Simulation summary

PBE gives the (100) face of ZnMg$_4$S$_5$ (#12) (film thickness 10.6 Å) an ionization potential (IP) of 4.90 eV.
optB88-vdW predicts that a two-dimensional (2D) nanosheet of ZrHfSe$_4$ has an ionization potential (IP) of 5.81 eV.
PBEsol predicts that the (110) face of rock-salt BaSe (#225) (film thickness 6.9 Å) has an ionization potential (IP) of 3.55 eV. When BaSe (cubic, Fm-3m) is measured, the ionisation energy is 4.7 eV (298 K, photoelectric threshold).
r2SCAN predicts that the (11-20) surface of SiGe (P-6m2) (7.8 Å film, hydrogen-capped) has an ionization potential (IP) of 4.91 eV.
HSEsol gives the (010) face of V$_2$CaO$_6$ (#12) (film thickness 7.3 Å) an ionization potential (IP) of 8.42 eV.
HSE06 predicts that the (110) face of B1 PbS (film thickness 12.5 Å) has an ionization potential (IP) of 4.90 eV. Experimentally, PbS (Fm-3m) has an ionisation energy of 5 eV (photoemission threshold).
revPBE gives the (001) surface of Sc2TaNbO8 (Immm) (10.3 Å film) an ionization potential (IP) of 6.64 eV.
revPBE+D3(BJ) predicts that the (101) face of CdCaF$_4$ (#123) (film thickness 6.4 Å) has an ionization potential (IP) of 7.93 eV.
PBE+D2 predicts that a two-dimensional (2D) nanosheet of trigonal GeSb$_2$Te$_4$ (2-layer-thick film) has an ionization potential (IP) of 4.52 eV.
WC gives the (001) face of monoclinic NbAlO$_4$ (film thickness 18.7 Å) an ionization potential (IP) of 7.00 eV.
PBEsol gives the (010) face of Ge$_2$Sb$_2$Te$_5$ (#8) (film thickness 12.0 Å) an ionization potential (IP) of 4.54 eV.
LDA gives the (100) face of ZnSiO$_3$ (#12) (film thickness 17.8 Å) an ionization potential (IP) of 6.75 eV.
PBE predicts that the (100) face of BaTe$_3$ (#113) (film thickness 4.0 Å) has an ionization potential (IP) of 3.47 eV.
PBEsol gives the (110) face of SnSSe (#109) (film thickness 7.9 Å) an ionization potential (IP) of 5.80 eV.
HSE06@PBE predicts that the (11$\bar{2}$0) face of CdMgSe$_2$ (#156) (film thickness 6.5 Å) has an ionization potential (IP) of 6.58 eV.
PBE gives a two-dimensional (2D) nanosheet of TiHf$_2$S$_6$ an ionization potential (IP) of 6.22 eV.
PBE+rVV10L gives the (001) face of BC8 Si (13.3 Å thick hydrogen-passivated film) an ionization potential (IP) of 4.27 eV.
PBE predicts that the (110) face of GaAlInAs$_3$ (#20) (film thickness 16.5 Å) has an ionization potential (IP) of 4.60 eV.
PBEsol predicts that a two-dimensional (2D) nanosheet of MoW$_2$S$_6$ (#8) (1 ML) has an ionization potential (IP) of 5.72 eV.
PBE gives a (11-20) film of BaSrO2 (about 8 Å thick ({110} on the underlying cubic axes)) an ionization potential (IP) of 2.94 eV.
PBE predicts that the (11-20) surface of MgO2 (R-3m) (6.3 Å film) has an ionization potential (IP) of 4.74 eV.
PBE+D3 gives a two-dimensional (2D) nanosheet of rhombohedral Bi$_2$Se$_3$ (#166) (1 ML) an ionization potential (IP) of 6.02 eV.
LDA predicts that the (11$\bar{2}$0) face of AlIn$_2$Sb$_3$ (#156) (film thickness 6.8 Å) has an ionization potential (IP) of 4.80 eV.
PBEsol gives the (11$\bar{2}$0) face of PtCs$_2$Cl$_3$I$_3$ (#160) (film thickness 4.0 Å) an ionization potential (IP) of 5.61 eV.
LDA predicts that the (001) face of cristobalite-type GeO$_2$ (#92) (film thickness 9.0 Å) has an ionization potential (IP) of 8.25 eV.
r2SCAN gives a sheet of Mg2H2O3 (P-3m1) (3 layers) an ionization potential (IP) of 4.02 eV.
PBE gives a two-dimensional (2D) nanosheet of Hf$_2$S$_2$TeSe an ionization potential (IP) of 5.19 eV.
PBE0@PBE gives the (010) face of GeSiO$_4$ (#7) (film thickness 15.3 Å) an ionization potential (IP) of 8.43 eV.
r²SCAN+rVV10 predicts that a two-dimensional (2D) nanosheet of BAs (#194) (2-layer-thick film) has an ionization potential (IP) of 5.16 eV.
PBE0@PBE gives a two-dimensional (2D) nanosheet of Sn$_3$Se$_2$S$_4$ an ionization potential (IP) of 7.40 eV.
PBE gives the (11$\bar{2}$0) face of SiGe$_3$ (#156) (8.0 Å thick hydrogen-passivated film) an ionization potential (IP) of 4.74 eV.
PBEsol predicts that the (001) face of θ-Al$_2$O$_3$ (film thickness 16.4 Å) has an ionization potential (IP) of 6.65 eV.